Computed values

formula	symmetry	system	theory	remark	result
cubic CoNi3In4	Im-3m	-	MACE-MPA-0 (machine-learned potential)	without LO-TO splitting	highest-frequency Γ mode without LO–TO splitting 192 1/cm
rhombohedral SnP	R3m	-	r2SCAN+rVV10	without LO-TO splitting	highest-frequency Γ mode without LO–TO splitting 316 1/cm
monoclinic BaGeAs2O8	C2/m	-	GGA-PBEsol	-	frequency of the lowest Γ-point optical mode (negative values denote imaginary frequencies) 53.06 1/cm; direction-averaged optical dielectric constant 3.397; orientationally averaged refractive index in the long-wavelength limit 1.843
rhombohedral PdRuF6	R-3	+1% biaxial strain parallel to (0001), zero out-of-plane strain	PBEsol+DMFT	-	calculated band gap Eg 1.49 eV
rhombohedral Ti4MoV3C4	R3m	-	HSE	-	heat of formation -0.57 eV per atom
tetragonal AsTaO4	I4_1/a	-	r²SCAN	without LO-TO splitting	highest-frequency Γ mode without LO–TO splitting 778 1/cm
orthorhombic Sc2Si	Cmcm	-	LDA	doubtful: it includes the strain energy of another functional's geometry	heat of formation -0.62 eV per atom
hexagonal Nb4InC2Se	P-6m2	-	GGA-PBEsol	-	frequency of the lowest Γ-point optical mode (negative values denote imaginary frequencies) 76.79 1/cm; phonon-limited basal-plane resistivity at 300 K 16.70 micro-ohm cm; c-axis electron-phonon resistivity at 300 K 83.06 micro-ohm cm; electron-phonon coupling constant λ 0.390; 300 K electron mean free path 6.610 nm
hexagonal Ti3AgN2	P6_3/mmc	-	r²SCAN	-	bulk resistivity at room temperature 47.9 micro-ohm cm
orthorhombic NbPd2	Immm	at 2 GPa	HSE	without LO-TO splitting	highest-frequency Γ mode without LO–TO splitting 203 1/cm
monoclinic ordered In0.5Ga2.5Te2	Cm	-	GGA-PBEsol	-	density of states within about 0.4 eV of the Fermi energy 0.320 states/eV per atom; VRH shear modulus G 25.13 GPa; Young's modulus (Voigt–Reuss–Hill average) 63.04 GPa; maximum phonon frequency at Γ (simulation cell) 152.6 1/cm; formation energy referenced to the R-3m phases of In3Te2 and Ga3Te2 5.638 meV per atom; Voigt-Reuss-Hill Poisson ratio ν_VRH 0.254
NaHS	I4/m	+1.2% biaxial strain in the (001) plane	GGA-PBEsol	without LO-TO splitting	highest-frequency Γ mode without LO–TO splitting 2332 1/cm
orthorhombic CuBiZrS4	Imma	-	r2SCAN-L	-	calculated band gap Eg 0.41 eV
tetragonal ordered In0.75Ga0.25Sb	P-4m2	-	HSE	-	frequency of the lowest Γ-point optical mode (negative values denote imaginary frequencies) 40.44 1/cm
monoclinic Ag2InGaSe2Te2	C2	under biaxial strain of +1% in the (001) plane	LDA	doubtful: the gap is so narrow that the bands may be crossed or inverted	calculated band gap Eg 0.09 eV
HfZrTaNbGe2	C2/c	-	SevenNet-l3i5 (machine-learned potential)	-	VRH shear modulus G 47.22 GPa; Young's modulus (Voigt–Reuss–Hill average) 127.8 GPa; maximum phonon frequency at Γ (simulation cell) 248.3 1/cm; formation energy referenced to the Immm phases of Zr2TaNbGe2 and Hf2TaNbGe2 0.002 meV per atom; Voigt-Reuss-Hill Poisson ratio ν_VRH 0.353; polycrystalline longitudinal sound velocity 4.496 km/s